First-principles data

Task: estimate the LDA result for Pb2ScTaO6 (space group Pmm2) (remark: doubtful: it includes the strain energy of another functional's geometry).
Answer: energy of formation -2.74 eV per atom

Q: What does SCAN give for SnHfS2Se2 (space group P-3m1) (remark: doubtful: it includes the strain energy of another functional's geometry)?
A: The energy of formation is -0.96 eV per atom.

Task: estimate the PBE result for Hf2TiRuN4 (space group Pmmm).
Answer: energy of formation -1.17 eV per atom

Q: What does AM05 give for Fe3PtB2 (space group Fmm2) (remark: doubtful: it includes the strain energy of another functional's geometry)?
A: The energy of formation is -0.27 eV per atom.

Q: What does PBE give for Cu2Co3Ni3 (space group P4mm)?
A: The energy of formation is 0.09 eV per atom.

Task: estimate the rSCAN result for Mg2AgGe (space group F-43m).
Answer: energy of formation 0.07 eV per atom

Q: What does SevenNet-0 (machine-learned potential) give for SbBN2 (space group P-62m) (remark: doubtful: it includes the strain energy of another functional's geometry)?
A: The energy of formation is 0.14 eV per atom.

Task: estimate the MACE-MPA-0 (machine-learned potential) result for Hg4Zn4S5Se3 (space group Cm).
Answer: energy of formation -0.45 eV per atom